rSCAN predicts that TaTiRu3Co3 (P4mm) has an energy of formation of -0.1 eV per atom.
MACE-MPA-0 (machine-learned potential) predicts that LiSc2TaO6 (#146) has an energy of formation of -3.3 eV per atom.
r2SCAN+SOC predicts that Zr2AuC (#166) has an energy of formation of -0.8 eV per atom.
revTPSS predicts that InGa3Sb2As2 (#156) (remark: doubtful: it includes the strain energy of another functional's geometry) has an energy of formation of -0.1 eV per atom.
r2SCAN predicts that Ta2V3CN4 (#156) has an energy of formation of -1.1 eV per atom.
r2SCAN gives Mn2FeCoAl8 (I4/mmm) (remark: doubtful) an energy of formation of -0.3 eV per atom.
r2SCAN+SOC predicts that Ti3GaB (#63) (remark: doubtful: it includes the strain energy of another functional's geometry) has an energy of formation of -0.5 eV per atom.
LDA gives In2Al5Sb4As3 (R3m) an energy of formation of -0.2 eV per atom.
r2SCAN gives SrMgAu2Si2 (P-3m1) an energy of formation of -0.5 eV per atom.
PBEsol+D3 gives In2AlP2As (#164) (remark: doubtful: it includes the strain energy of another functional's geometry) an energy of formation of -0.2 eV per atom.
AM05 predicts that CaRu2SiP (I4mm) has an energy of formation of -0.9 eV per atom.
SCAN predicts that CrAu3 (#221) (remark: doubtful: it includes the strain energy of another functional's geometry) has an energy of formation of -0.1 eV per atom.
AM05 predicts that Ru3AlNi2 (#156) has an energy of formation of -0.1 eV per atom.
WC predicts that TaNbAsP (#7) (remark: doubtful: it includes the strain energy of another functional's geometry) has an energy of formation of -0.8 eV per atom.
MS2 gives Sc2SeS (#166) an energy of formation of -1.9 eV per atom.
HSE06 predicts that LiBaN (#131) (remark: doubtful: it includes the strain energy of another functional's geometry) has an energy of formation of -0.4 eV per atom.
HSE06 predicts that RbLi2Bi (#166) (remark: doubtful: it includes the strain energy of another functional's geometry) has an energy of formation of -0.6 eV per atom.
r2SCAN gives MnCo5Ni2 (I4/mmm) an energy of formation of -0.1 eV per atom.
LDA gives CsNaPdO2 (#12) an energy of formation of -1.3 eV per atom.
HSE06 predicts that CdSnSe2 (#123) has an energy of formation of -0.5 eV per atom.
PBEsol predicts that CaCuN (P42/mmc) has an energy of formation of -0.6 eV per atom.
PBEsol gives BaSrAgZn (#160) an energy of formation of -0.2 eV per atom.
SevenNet-0 (machine-learned potential) gives BaAgAuF6 (#5) an energy of formation of -2.0 eV per atom.
WC predicts that Pt3Ge2 (#63) (remark: doubtful: it includes the strain energy of another functional's geometry) has an energy of formation of -0.4 eV per atom.
PBEsol+D3(BJ) predicts that Bi2TeO6 (#68) (remark: doubtful: it includes the strain energy of another functional's geometry) has an energy of formation of -1.2 eV per atom.
PET-MAD-S 1.6 (machine-learned potential) predicts that Cd7HgS8 (#156) has an energy of formation of -0.8 eV per atom.
TPSS gives HfPd5Zn (#123) an energy of formation of -0.6 eV per atom.
r2SCAN predicts that Ta2VN3 (#194) has an energy of formation of -1.1 eV per atom.
PBEsol gives InAlPSb (#17) an energy of formation of -0.2 eV per atom.
PBEsol predicts that BaSrIn4O8 (#162) has an energy of formation of -1.8 eV per atom.
PBEsol gives CaLiScIn (F-43m) an energy of formation of -0.2 eV per atom.
r2SCAN+SOC predicts that NbAl5 (#167) (remark: doubtful: it includes the strain energy of another functional's geometry) has an energy of formation of -0.3 eV per atom.